First-principles data

With r²SCANh, we obtain for Hf3ON3 in I-43m a calculated energy band gap of 0.00 eV. Calculations on BiSnPt2ZrSc in P-4m2 with r²SCAN yield a magnetic moment per atom of 0.00 Bohr magnetons per atom. With r²SCAN, we obtain for GaZnON in P3m1 (temperature: 300, grain: 20) a lattice thermal conductivity along the most conductive direction at 300 K (BTE, r2SCAN) of 76.59 W/mK, a lattice contribution to the thermal conductivity at 300 K (directional average, single isotope per element, r2SCAN + BTE) of 77.87 W/mK, a four-phonon contribution to the total scattering rate of heat-carrying phonons at 300 K (BTE, r2SCAN) of 7.1 %, a r2SCAN BTE mean free path Λ_50 at 50% thermal conductivity accumulation at 300 K of 410.4 nm, a κ_ph,a (300 K, r2SCAN BTE) of 76.59 W/mK and a b-axis lattice thermal conductivity at 300 K from the Boltzmann transport equation with r2SCAN of 76.59 W/mK. With r²SCAN+U, we obtain for low-temperature tetragonal (LTT) NiNd2O4 (remark: 4f moments left out) a magnetic moment per atom of 0.00 Bohr magnetons per atom. Calculations on V3B7O13I in F-43c (temperature: 300) with Boltzmann equation in r²SCAN+U yield a r2SCAN+U average phonon linewidth-to-frequency ratio at 300 K of 3.2 % and an off-diagonal share of the phonon thermal conductivity at 300 K in an r2SCAN+U BTE calculation of 25.75 %. Calculations on the (110) surface of SrTe3O8 in P42/m with r²SCAN+rVV10 yield a VBM depth below vacuum of 5.10 eV. Calculations on ZnCd3Mg4Te8(100) in P-4 with r²SCAN+rVV10 yield a surface energy per unit area of 0.53 J/m2. With r²SCAN, we obtain for GaIn6 in Pbcm an imaginary part of the interband dielectric function averaged over 800–2500 nm of 110.5, a ⟨σ_abs⟩/V over the 700–1350 nm band for a small sphere in H₂O of 1.1 μm² per μm³ and a ⟨σ_abs⟩/V over the 400–700 nm band for a small sphere in H₂O of 4.1 μm² per μm³. Calculations on GaOs4Ge3 in R3 with r²SCAN+rVV10 yield a magnetic moment per atom of 0.00 Bohr magnetons per atom. With r²SCAN+rVV10, we obtain for Zn4InO5(NO3) in P21 a G-modulus of 22 GPa and an E of 57 GPa. With HSE06, we obtain for AlSi3C3N in P3m1 (temperature: 300, grain: 20) a lattice thermal conductivity (LTC) along the highest-LTC direction, HSE06-BTE, 300 K of 325.52 W/mK, a mean lattice contribution to the thermal conductivity at 300 K with all elements monoisotopic (Boltzmann equation, HSE06) of 305.43 W/mK, a four-phonon scattering rate normalized to the total rate for heat-carrying phonons at 300 K (BTE at the HSE06 level) of 1.2 %, a Λ_50 at 300 K (phonon BTE, HSE06) of 399.2 nm, a 300 K lattice thermal conductivity (LTC) along a from the Peierls–Boltzmann equation using HSE06 of 325.52 W/mK and a lattice thermal conductivity κ_b at 300 K from HSE06 BTE calculations of 325.52 W/mK. With r²SCAN+U with independent particles and r²SCAN+U's gap, at long wavelengths, we obtain for WTiLiO4 in P4_122 a zero-frequency birefringence at the independent-particle level of 0.028 and a zero-frequency IPA refractive index n(0) of 2.43. Calculations on NbTlSe3 in Pnma with HSE06 yield a calculated min. direct gap of 0.58 eV. Calculations on Si5As2 in Cmcm with a learned potential, quasi-harmonic to first order, on a structure that the potential relaxed and DFT didn't yield a MLIP-predicted c-axis CTE at 300 K of 3.6 ppm/K. With HSE06, we obtain for Bi2SnMg4Ca in R-3m a calculated min. direct gap of 0.91 eV, a mass per unit volume of 4.91 g/cc and an energy above the lowest-energy combination of other phases of -2 meV atom⁻¹. With r²SCAN+rVV10, we obtain for Sn3La5O in I4/mcm a formation energy per atom of -1.45 eV atom⁻¹. With r²SCAN, we obtain for SrPt2O4 in P42/mmc a calculated energy band gap of 0.00 eV. Calculations on Ag2PSe3 in C2/m with r²SCAN yield a formation energy per atom of -0.12 eV atom⁻¹. Calculations on Ca9Hg11O20 in P-1 (gap: HSE06, wavelength: 589, thickness: 500) with r²SCAN with independent particles and HSE06's gap, where absorption reaches 1 per μm (remark: 0.74 eV above the gap) yield a threshold energy hν for an absorption coefficient of 1 per micron of 4.58 eV. With r²SCAN, we obtain for LiCu2O3 in Pmmn an incompressibility of 83 GPa. With r²SCAN, we obtain for RhOs3SrB4(101) in P2 a workfunction of 2.66 eV. With HSE06, we obtain for B18O21N4 in R32 a calculated energy band gap of 7.08 eV. Calculations on Al2CS in I-42d (temperature: 300) with Boltzmann equation in r²SCAN yield an average lattice thermal conductivity at 300 K (r2SCAN) of 64.6 W/mK, a lattice thermal conductivity along the least conductive direction at 300 K (BTE, r2SCAN) of 62.16 W/mK, a ratio of maximum to minimum directional lattice thermal conductivity at 300 K from the Boltzmann transport equation with the r2SCAN functional of 1.12, an average phonon broadening relative to mode frequency at 300 K from the BTE with the r2SCAN functional of 0.29 % and a coherence fraction κ_C/(κ_P + κ_C) at 300 K from r2SCAN BTE calculations of 0.40 %. Calculations on TcMo2(102) in I4/mmm with r²SCAN+rVV10 yield a surface energy per unit area of 3.41 J/m2.